{"formula": "ScInN2", "sg": "C2", "xc": "PET-OMat-S+D3(BJ) (machine-learned potential)", "bulk modulus [GPa]": 184}
{"formula": "Hf2TiSnO8", "sg": "Immm", "xc": "SevenNet-0+D3(BJ) (machine-learned potential)", "bulk modulus [GPa]": 199}
{"formula": "PtBi2 (platinum dibismuthide)", "sg": "I4/mmm", "xc": "PBEsol", "bulk modulus [GPa]": 65}
{"formula": "RbAgIn2Br8", "sg": "P-1", "xc": "PET-OMat-S+D3(BJ) (machine-learned potential)", "bulk modulus [GPa]": 23}